Calculated properties

Experiment gives Cu2S (phase not stated) an electron affinity of 4.3 eV. tetragonal copper(I) sulfide(001) (7.8 Å thick) was studied in r2SCAN, where its conduction band minimum below the vacuum level equals 3.48 eV.